* amorphous SiO2 with 4.1 OH per nm², reaction Ru(tmm)(CO)3 → Ru(tmm)(CO)2* + CO (Ru(tmm)(CO)3 = tricarbonyl(trimethylenemethane)ruthenium) at a full inhibitor layer of pivalic acid (bound by tBuCOOH + OH* → C5H9O2* + H2O; 2.8 per nm²), 1.45 nm² cell, gas at 10 Pa: transition-state theory on rev-vdW-DF2//r2SCAN+rVV10 (remark: not checked against measurements; one patch of a glass that a learned potential made; the slab has a lower form; with estimated vibrations) log10 of the rate constant of the reaction from the adsorbed state in s⁻¹ (250 °C) -14.0
* β-Si3N4(0001) surface with OH and NH densities of 6.0 and 6.0 nm⁻², respectively, reaction N-H* + butanal → N-(butanal·H)*, at a gas pressure of 10 Pa, in a 1.50 nm² simulation cell: transition-state theory on optB88-vdW//r2SCAN+rVV10 (remark: r2SCAN+rVV10 missed its lab check on sticking probabilities; a lower path may exist; the slab has a lower form; with estimated vibrations) log10 of the rate constant of the reaction from the adsorbed state in s⁻¹ (250 °C) -11.7
* amorphous HfO2 with 6.7 OH per 100 Å² of surface, reaction O-H* + Hf(NMe2)4 → O-Hf(NMe2)3* + HNMe2 (Hf(NMe2)4 = tetrakis(dimethylamido)hafnium) at a full inhibitor layer of ethanol (bound by EtOH + OH* → C2H5O* + H2O; 5.9 per nm²), at a gas pressure of 10 Pa, in a 1.19 nm² simulation cell: transition-state theory on rev-vdW-DF2//r2SCAN+rVV10 (remark: not checked against measurements; a lower path may exist; from a constrained structure, not a true saddle; one patch of a glass that a learned potential made; with estimated vibrations) log10 of the rate constant of the reaction from the adsorbed state in s⁻¹ (250 °C) -32.7